First-principles data

Formula  Case  Theory  Remark  Result
a-InGaZnO<sub>4</sub> obtained at a quenching rate of 3 K ps⁻¹  In atom (neighbours O at 2.05, 2.10, 2.12, 2.15 and 2.25 Å; nearest metal Ga at 3.02 Å; 2.12 Å from the defect) at an O vacancy (charge +2; the missing O was bonded to 1 In, 1 Ga and 2 Zn; nearest metals Ga at 1.9 Å, In at 2.1 Å, Zn at 2.5 Å, Zn at 2.5 Å and In at 3.7 Å)  LAK ΔSCF on r²SCAN geometries  not checked against measurements; a learned potential made the glass; without the cell's charged background, about 0.2 eV higher per unit of positive charge  ΔE<sub>B</sub>(In 3d) with respect to the pristine-film In average 0.25 eV
non-crystalline In–Ga–Zn oxide with [In]:[Ga]:[Zn] = 4:1:1  In atom (with a share of the trapped electrons; neighbours O at 2.09, 2.18, 2.23 and 2.49 Å; nearest metal Zn at 3.06 Å; 1.69 Å from the defect) at an O vacancy (charge 0; the missing O was bonded to 3 In and 1 Zn; nearest metals In at 1.7 Å, In at 2.1 Å, Zn at 2.3 Å, In at 2.4 Å and Zn at 3.3 Å)  LAK ΔSCF on r²SCAN geometries  not checked against measurements; a learned potential made the glass; it may ionize in a larger cell  ΔE<sub>B</sub>(In 3d) with respect to the pristine-film In average -0.54 eV
non-crystalline In–Ga–Zn oxide with [In]:[Ga]:[Zn] = 10:1:1  In atom (neighbours O at 2.06, 2.08, 2.09, 2.09 and 2.38 Å; nearest metal In at 3.11 Å; 2.36 Å from the defect) at an O vacancy (charge +2; the missing O was bonded to 4 In; nearest metals In at 2.1 Å, In at 2.4 Å, In at 2.6 Å, In at 2.6 Å and Zn at 3.4 Å)  LAK ΔSCF on r²SCAN geometries  not checked against measurements; a learned potential made the glass; without the cell's charged background, about 0.2 eV higher per unit of positive charge  ΔE<sub>B</sub>(In 3d) with respect to the pristine-film In average 0.29 eV
Al<sub>2</sub>O<sub>3</sub> on InGaZnO<sub>4</sub> (both amorphous)  In atom (bonded to 5 O at 2.00 to 2.43 Å; 2.1 Å from the defect's centre; 1.1 Å into the amorphous InGaZnO4 from the interface) at an O vacancy (charge +2; 0.4 Å into the amorphous Al2O3 from the interface) in a stack  PBEsol ΔSCF on HSE06 geometries  atoms' shifts narrowly missed their lab check; one small model of the interface; includes a wider rearrangement of the stack; atoms move off their sites  In 3d core-level shift with respect to the mean binding energy in the interior of a-InGaZnO<sub>4</sub> without the defect 0.63 eV; initial-state part of ΔE<sub>B</sub>(In 3d) w.r.t. the mean E<sub>B</sub> of interior sites in amorphous InGaZnO<sub>4</sub> with the defect absent 0.53 eV; final-state contribution to the In 3d core-level shift relative to the mean line inside defect-free amorphous InGaZnO<sub>4</sub> 0.10 eV